amorphous In-Ga-Zn oxide (In:Ga:Zn = 1:3:2), Ga atom (bonded to 4 O; 3.49 Å from the defect) at an O vacancy holding two H (charge +2; as one H on metal and a hydroxyl; the missing O was bonded to 1 In, 1 Ga and 2 Zn; nearest metals Ga at 1.7 Å, Zn at 2.1 Å, Zn at 2.3 Å, In at 2.8 Å and Ga at 3.5 Å) | LAK on r²SCAN geometries (remark: such values missed their lab check; a learned potential made the glass; the sign means little, as η is near 1) | ⁷¹Ga C_Q: 13.6 MHz